Formula, Case, Method, Work function φ [eV]
beta-zirconium monosilicide, "(010) surface, film thickness 9.9 Å", DFT (LDA), 3.48